DFT results

Within r²SCAN+rVV10 with HSE06 band edges, a NaCl (110)/LiO (0001) junction, coincidence cell 2 is found to have a valence offset (film less substrate) of -1.80 eV and a conduction offset (film less substrate) of 0.523 eV.
a LaTaO4 (100)/SrTiO3 (110) junction was studied in r²SCAN+rVV10 with HSE06 band edges, where its valence offset (film less substrate) equals -0.0491 eV and its conduction offset (film less substrate) equals 1.61 eV.
an YF3 (101)/MgTe (10-10) junction was studied in r²SCAN+rVV10 with HSE06 band edges, where its valence offset (film less substrate) equals -6.20 eV and its conduction offset (film less substrate) equals 1.01 eV.
a CdCl2 (0001)/HgCdTe2 (100) [zincblende (110)] junction, coincidence cell 3 was studied in r²SCAN+rVV10 with HSE06 band edges, where its valence offset (film less substrate) equals -3.60 eV and its conduction offset (film less substrate) equals 0.829 eV.
Within r²SCAN+rVV10 with HSE06 band edges, a RbBr (100)/Ba2ZnAs2 (010) junction is found to have a valence offset (film less substrate) of -3.89 eV and a conduction offset (film less substrate) of 0.351 eV.
a GaAs (111)B/SnSe (100) [Pnma] junction was studied in r²SCAN+rVV10 with HSE06 band edges, where its valence offset (film less substrate) equals 0.426 eV and its conduction offset (film less substrate) equals 0.749 eV.
a BaZrO3 (110)/ZnTiO3 (10-14) junction was studied in r²SCAN+rVV10 with HSE06 band edges, where its valence offset (film less substrate) equals 0.119 eV and its conduction offset (film less substrate) equals 0.0370 eV.
Within r²SCAN+rVV10 with HSE06 band edges, a BaSe (100)/AuBr (001) junction is found to have a valence offset (film less substrate) of 0.738 eV and a conduction offset (film less substrate) of 0.901 eV.
a monoclinic HfO2 (11-1)/CdTe (100) junction was studied in r²SCAN+rVV10 with HSE06 band edges, where its valence offset (film less substrate) equals -3.21 eV and its conduction offset (film less substrate) equals 1.17 eV.
Within r²SCAN+rVV10 with HSE06 band edges, a Na2S (110)/Ba2ZnAs2 (010) junction is found to have a valence offset (film less substrate) of -2.66 eV and a conduction offset (film less substrate) of -0.189 eV.
Within r²SCAN+rVV10 with HSE06 band edges, a KMgF3 (110)/AgAlS2 (101) junction is found to have a valence offset (film less substrate) of -5.07 eV and a conduction offset (film less substrate) of 1.54 eV.
Within r²SCAN+rVV10 with HSE06 band edges, I4122 CdAs2(100) on F-43m GaAs(111)B is found to have a valence offset (film less substrate) of -0.385 eV and a conduction offset (film less substrate) of -0.781 eV.
Within r²SCAN+rVV10 with HSE06 band edges, Imma Zn2SnO4(010) [spinel (110)] on P21/c As2Se3(010) is found to have a valence offset (film less substrate) of -1.62 eV and a conduction offset (film less substrate) of -0.767 eV.
Within r²SCAN+rVV10 with HSE06 band edges, Pnma CaTiO3(100) on Ia-3 Lu2O3(110) is found to have a valence offset (film less substrate) of -1.24 eV and a conduction offset (film less substrate) of -3.03 eV.
Within r²SCAN+rVV10 with HSE06 band edges, a WSe2 (0001)/Bi2Al4O9 (100) junction is found to have a valence offset (film less substrate) of 0.618 eV and a conduction offset (film less substrate) of -1.83 eV.
Within r²SCAN+rVV10 with HSE06 band edges, a CaMg2N2 (0001)/hexagonal BN (0001) junction is found to have a valence offset (film less substrate) of 3.85 eV and a conduction offset (film less substrate) of 1.64 eV.
Within r²SCAN+rVV10 with HSE06 band edges, P-4m2 CdZnTe2(112) [zincblende (110)] on I-42d AgAlSe2(101) is found to have a valence offset (film less substrate) of 0.537 eV and a conduction offset (film less substrate) of -0.246 eV.
Within r²SCAN+rVV10 with HSE06 band edges, a SrF2 (110)/Sr2Nb2O7 (010) junction, coincidence cell 2 is found to have a valence offset (film less substrate) of -1.87 eV and a conduction offset (film less substrate) of 3.15 eV.
Within r²SCAN+rVV10 with HSE06 band edges, Fm-3m CaF2(110) on Fm-3m CeO2(110), fit 2 is found to have a valence offset (film less substrate) of -2.58 eV and a conduction offset (film less substrate) of 3.43 eV.
Within r²SCAN+rVV10 with HSE06 band edges, a RbAlF4 (100)/V2O5 (001) junction is found to have a valence offset (film less substrate) of -0.238 eV and a conduction offset (film less substrate) of 6.59 eV.
Within r²SCAN+rVV10 with HSE06 band edges, an InAs (100)/KMnF3 (100) junction is found to have a valence offset (film less substrate) of 1.02 eV and a conduction offset (film less substrate) of -3.77 eV.
Within r²SCAN+rVV10 with HSE06 band edges, a Mg3P2 (110)/SiC (110) [F-43m] junction is found to have a valence offset (film less substrate) of 0.0766 eV and a conduction offset (film less substrate) of 0.0840 eV.
Within r²SCAN+rVV10 with HSE06 band edges, an AgGaTe2 (110)/CuInTe2 (110) junction is found to have a valence offset (film less substrate) of -0.121 eV and a conduction offset (film less substrate) of 0.106 eV.
a K2PtCl4 (111)/K2PdCl4 (111) junction was studied in r²SCAN+rVV10 with HSE06 band edges, where its valence offset (film less substrate) equals 0.765 eV and its conduction offset (film less substrate) equals 0.788 eV.